## ordered Cd0.5Hg0.5Se [Cm, #8], under biaxial strain of -1.5% in the (001) plane
DFT (PBEsol) results
remark: without LO-TO splitting
top zone-centre optical mode: 185 1/cm

## SnAgHf [P6_3mc, #186]
DFT (r2SCAN) results
calculated band gap: 0.00 eV

## Cd4MgSeTe4 [Imm2, #44]
DFT (PBEsol) results
bulk modulus: 42 GPa

## ScZr2N2 [Immm]
DFT (PBEsol) results
polycrystalline P-wave velocity: 7.180 km s⁻¹
vt (polycrystal): 4.189 km s⁻¹
Debye temperature from elastic constants: 572.1 K

## TiCdLiNaO4 [I-4, #82], under biaxial strain of -1.5% in the (001) plane
CHGNet 0.3.0 (machine-learned potential) results
strain energy Es: 0.788 meV per atom
mean in-plane normal stress in the tension-positive convention: -0.628 GPa

## Ga2AlInP4 [Amm2, #38]
r²SCAN+D4 results
formation energy per atom: -0.51 eV/atom

## Ga4ZnCdO8 [R3m, #160]
DFT (LDA) results
conduction-band effective mass: 0.21 m0

## 1T-HfTe2 [P-3m1, #164], at p = 1.5 GPa
r²SCAN+D3(BJ) results
remark: without LO-TO splitting
top zone-centre optical mode: 188 1/cm

## NaKSbH [P3m1, #156]
DFT (r2SCAN) results
static dielectric constant κ: 11.4

## AuNO2F6 [P2/m, #10], at p = 2 GPa
r²SCAN+D3(BJ) results
remark: doubtful
average volume per atom: 11.9 Å^3/atom

## Bi3Ga4Sb [P-43m, #215]
hybrid DFT (HSE06) results
density of states within about 0.4 eV of the Fermi energy: 0.040 states/eV per atom

## MgPb2SSe2 [Imm2, #44], uniaxial [100] strain of +0.75%
TM results
strain energy Es: 0.288 meV per atom
uniaxial normal stress (compression negative): 0.510 GPa